r²SCAN+rVV10 run on tetragonal AgCuSnTe4Zn [I-4], temperature: 300 finished: κL,c(300 K) from DFT (r2SCAN) + phonon BTE = 3.05 W/(m K)